DFT results

a-InGaZnO4, O atom (neighbours Ga at 1.88 Å (which has 3 O), Zn at 1.97 Å (4 O), Zn at 2.03 Å (5 O), In at 2.20 Å (5 O); 3.29 Å from the defect) at an O vacancy holding one H (charge 0; as H on metal; the missing O was bonded to 1 In, 1 Ga and 2 Zn; nearest metals Zn at 2.0 Å, Zn at 2.0 Å, Ga at 2.5 Å, In at 2.6 Å and Ga at 3.3 Å) by r2SCAN (remark: a learned potential made the glass; this form is never the stable one in HSE06) -> N_s↑ − N_s↓ in the atom's PAW sphere 0.006 electrons, p contribution to the atom's net spin in its projector augmented-wave (PAW) sphere 0.049 electrons
amorphous oxide with a metal composition of In:Ga:Zn = 2:3:1, H atom (neighbours Ga at 1.61 Å (which has 3 O), In at 2.08 Å (5 O); nearest O at 2.65 and 2.67 Å) at an O vacancy with one H 3.3 Å away (charge 0; as H on metal; the missing O was bonded to 2 In, 1 Ga and 1 Zn; the metals nearest to the vacant site are In at 1.9 Å, In at 2.0 Å, In at 2.6 Å, In at 2.8 Å and Ga at 3.4 Å) by r2SCAN (remark: a learned potential made the glass; this form is never the stable one in HSE06) -> N_s↑ − N_s↓ in the atom's PAW sphere 0.003 electrons